First-principles data

Task: estimate the DFT (PBEsol) result for diffusion of the interstitial O along the Σ3 (111)[1-10] symmetric tilt grain boundary in CsCl-type RhAl (remark: not checked against measurements).
Answer: barrier height for diffusive migration along [1-10] 0.26 eV, barrier height for diffusive migration along [11-2] 0.26 eV, migration barrier along the easiest direction, referenced to bulk 0.01 eV and migration barrier in the easiest direction minus the bulk's, plus the segregation energy -1.19 eV

Task: estimate the r2SCAN meta-GGA result for H migration by the interstitial mechanism in CuAu-I ordered InGaAs2 (P-4m2) (an ordered alloy, path: the lowest for long-range travel along one line, charge +1) (remark: not checked against measurements).
Answer: migration energy 0.65 eV

Q: What does RPBE give for interstitial Si in RhSi (Pnma) (remark: the same calculation in r2SCAN missed its lab check on diffusion in compounds)?
A: The b-axis migration barrier is 0.37 eV, the E_f + Em for diffusion along [010], stoichiometric crystal at 300 °C is 3.14 eV, the c-axis migration barrier is 0.37 eV and the Ea of diffusion along [001], formation energy included, stoichiometric material at 300 °C is 3.14 eV.

Q: What does RPBE give for diffusion of the Al self-interstitial in bulk NiAl (remark: the same calculation in r2SCAN missed its lab check; the defect's lowest form includes an antisite, and might come apart)?
A: The Em is 0.29 eV.

Q: What does optB86b-vdW on r²SCAN geometries give for diffusion of interstitial Mg in nickel monosilicide (Pnma, orthorhombic) (lattice parameters b < a < c) (remark: not checked against measurements)?
A: The energy barrier for migration parallel to [010] is 1.63 eV, the 3D migration barrier is 1.95 eV, the dissolution energy of Mg at the rate-limiting saddle point (reference: bulk magnesium) is 4.43 eV, the relative energy of the true interstitial configuration, referenced to the most stable configuration with the atom on a host site is 0.47 eV and the Em for the direct interstitial mechanism, solute never residing on a host site is 1.53 eV.

Task: estimate the RPBE result for the Hf vacancy on Al-terminated D022 Al3Hf(112) (top atoms shifted to the lowest form found in the cut's own cell) (remark: the same calculation in r2SCAN missed its lab check on pure metals' adatoms; may not be converged with the cell's size).
Answer: Em∥, migration barrier in the [11-1] direction 4.26 eV

Q: What does r2SCAN meta-GGA give for an isolated Rh adatom on an (100)-oriented fcc Rh surface (ideal bulk-truncated surface) (remark: this method missed its lab check; may include the magnetism of the slab's underside; uses lower magnetic states in which it wasn't relaxed)?
A: The migration energy is 0.92 eV and the activation energy of diffusion, formation plus migration is 1.65 eV.

Q: What does RPBE give for migration of the Ru_Ag–V_Ag pair in face-centered cubic elemental silver (path: the lowest for long-range travel)?
A: The migration energy is 1.11 eV.

Task: estimate the RPBE result for W vacancy in W5Si3 (I4/mcm) (remark: the same calculation in r2SCAN missed its lab check on diffusion in compounds).
Answer: basal-plane migration energy 4.23 eV, activation energy for diffusion in the basal plane (formation + migration), stoichiometric crystal at 300 °C 4.59 eV, c-axis migration barrier 2.72 eV and Ea of diffusion along [001], formation energy included, stoichiometric material at 300 °C 3.08 eV

Task: estimate the RPBE result for Ru vacancy in Ru2Al3 (I4/mmm) (remark: the same calculation in r2SCAN missed its lab check on diffusion in compounds; a lower path may exist; uses lower magnetic states in which it wasn't relaxed).
Answer: c-axis migration barrier 6.02 eV and Ea of diffusion along [001], formation energy included, stoichiometric material at 300 °C 7.89 eV

Task: estimate the r2SCAN meta-GGA result for the Cu adatom on the Al-terminated (11-1) surface of C2/m CuAl (lowest-energy surface rearrangement found without enlarging the surface cell, lattice angle β = 125°) (remark: this method missed its lab check on pure metals' adatoms; its lowest form is Cu on Al's site plus Al adatom; a lower form of the defect may exist; this form of the face wouldn't be stable in equilibrium; the path runs obliquely to this direction).
Answer: Em∥, migration barrier in the [1-10] direction 0.67 eV, total activation energy of diffusion (E_form + E_mig) in the [1-10] direction, stoichiometric crystal at 300 °C 1.17 eV, saddle-point energy for migration along [1-10] relative to the path's lowest metastable state 0.53 eV, migration energy perpendicular to [1-10] 0.67 eV, activation energy for diffusion perpendicular to [1-10] (formation + migration), stoichiometric crystal at 300 °C 1.17 eV and migration barrier across [1-10] relative to the lowest metastable state on the path 0.53 eV

Task: estimate the HSE06 on r²SCAN geometries result for Si diffusion via vacancies in tungsten carbide (P-6m2, hexagonal) (substituting for W, as a complex with a vacant W site) (remark: not checked against measurements; a hybrid on so coarse a k-mesh is unreliable in a metal; activation energies built on it missed their lab check).
Answer: migration energy in the (001) plane 3.46 eV

Task: estimate the r2SCAN meta-GGA result for diffusion of interstitial Ru in zincblende indium(III) phosphide (path: the lowest for long-range travel, charge 0).
Answer: migration energy 0.50 eV

Task: estimate the r2SCAN meta-GGA result for the Si vacancy on the Si-terminated C40-TaSi2(10-10) surface (surface reconstructed within the as-cleaved cell, lowest-energy structure found) (remark: this method missed its lab check on pure metals' adatoms; a lower form of the defect may exist; this form of the face wouldn't be stable in equilibrium).
Answer: Em∥, migration barrier in the [010] direction 1.13 eV, total activation energy of diffusion (E_form + E_mig) in the [010] direction, stoichiometric crystal at 300 °C 1.40 eV, migration energy perpendicular to [010] 2.25 eV and activation energy for diffusion perpendicular to [010] (formation + migration), stoichiometric crystal at 300 °C 2.52 eV

Task: estimate the PBEsol on r²SCAN geometries result for diffusion of interstitial Ni in tantalum metal (Im-3m, cubic) (remark: not checked against measurements; activation energies built on it missed their lab check).
Answer: 3D migration barrier 0.07 eV

Q: What does RPBE give for interstitial Al in Mo3Al (Pm-3n) (remark: the same calculation in r2SCAN missed its lab check on diffusion in compounds)?
A: The migration energy is 0.22 eV and the Ea of diffusion including the defect formation energy, stoichiometric compound at 300 °C is 6.82 eV.

Q: What does r2SCAN meta-GGA give for Hf-Si divacancy in HfSi (Pnma) (remark: this method missed its lab check on diffusion in compounds)?
A: The b-axis migration barrier is 1.85 eV and the E_f + Em for diffusion along [010], stoichiometric crystal at 300 °C is 5.68 eV.

Task: estimate the r2SCAN meta-GGA result for Al diffusion via vacancies in niobium nitride (Nb4N3) (I4/mmm, tetragonal) (substituting for Nb, as a complex with a vacant Nb site) (remark: not checked against measurements; activation energies built on it missed their lab check).
Answer: migration energy in the (001) plane 3.53 eV, upper bound on the 3D migration barrier 4.19 eV and highest transition-state energy among the impurity hops, referenced to the ground-state impurity–vacancy complex 1.75 eV

Task: estimate the DFT (PBEsol) result for the Si adatom on the mixed Ca/Si-terminated CaSi(001) surface (CrB structure) (ideal bulk-truncated surface) (remark: the same calculation in r2SCAN missed its lab check on pure metals' adatoms; this ideal face wouldn't be stable in equilibrium).
Answer: Em∥, migration barrier in the [100] direction 1.37 eV

Task: estimate the HSE06 on r²SCAN geometries result for Al migration by the interstitial mechanism in TaC (Fm-3m) (remark: not checked against measurements; a hybrid on so coarse a k-mesh is unreliable in a metal).
Answer: 3D migration barrier 2.55 eV

Q: What does r2SCAN meta-GGA give for Al migration by the interstitial mechanism in MoP (P-6m2) (remark: not checked against measurements)?
A: The migration energy in the (001) plane is 1.37 eV, the 3D migration barrier is 1.45 eV and the dissolution energy of Al at the rate-limiting saddle point (reference: bulk aluminum) is 5.93 eV.

Q: What does DFT (PBEsol) give for Al vacancy diffusion in alpha-aluminum (path: a nearest-neighbour hop)?
A: The migration energy is 0.63 eV.

Q: What does DFT (PBEsol) give for diffusion of interstitial Na in rhombohedral perovskite LAO (path: the lowest for long-range travel, charge +1) (remark: not checked against measurements)?
A: The migration energy is 1.14 eV.

Task: estimate the DFT (PBEsol) result for adsorbed atomic Zr on Al/Zr-terminated Zr3Al(111) (L1_2 structure) (ideal bulk-truncated surface) (remark: the same calculation in r2SCAN missed its lab check on pure metals' adatoms).
Answer: migration energy 0.20 eV and ΔEf + ΔEm for diffusive transport, stoichiometric crystal at 300 °C 1.27 eV